{"formula": "monoclinic NiS₂", "sg": "P2₁/c", "case": "atomically thin sheet, 4 layers", "xc": "optB88-vdW", "ionization potential [eV]": 5.0}
{"formula": "monoclinic MgZn₃SeTe₃ (010)", "sg": "Cm", "case": "6.4 Å film", "xc": "HISS", "ionization potential [eV]": 6.3}
{"formula": "trigonal SrCaCu₂P₂ (112̄0)", "sg": "P3̄m1", "case": "4.0 Å film", "xc": "HISS", "remark": "doubtful: this k-mesh is coarse for a metal", "ionization potential [eV]": 4.0}
{"formula": "hexagonal Na₃Sr₃Sb₂Bi (101̄0)", "sg": "P6̄2m", "case": "14.2 Å film", "xc": "HSE06", "ionization potential [eV]": 3.0}
{"formula": "orthorhombic In₂Al₃P₂As₃ (100)", "sg": "Imm2", "case": "8.1 Å film", "xc": "TASK", "ionization potential [eV]": 5.4}
{"formula": "orthorhombic In₃P₂As (100)", "sg": "Pmn2₁", "case": "10.5 Å film", "xc": "HSE06", "ionization potential [eV]": 5.5}
{"formula": "orthorhombic Na₂AgCl₃ (100)", "sg": "Immm", "case": "7.9 Å film", "xc": "HSE06", "ionization potential [eV]": 6.6}
{"formula": "monoclinic Ba₂ThAg₂Se₅ (010)", "sg": "C2/m", "case": "4.3 Å film", "xc": "r2SCAN", "ionization potential [eV]": 5.0}
{"formula": "CsSnS3", "case": "(110) film, about 7 Å thick, with Te for the outermost S", "xc": "TM", "ionization potential [eV]": 5.0}
{"formula": "tetragonal LaVO₄ (001)", "sg": "I4₁/a", "case": "5.9 Å film", "xc": "HSE06", "ionization potential [eV]": 7.8}
{"formula": "monoclinic InGa₂P₂Sb (010)", "sg": "Cm", "case": "6.2 Å film", "xc": "SCAN+rVV10", "ionization potential [eV]": 5.3}
{"formula": "tetragonal AcOBr (100)", "sg": "P4/nmm", "case": "4.3 Å film", "xc": "HSE06", "ionization potential [eV]": 7.4}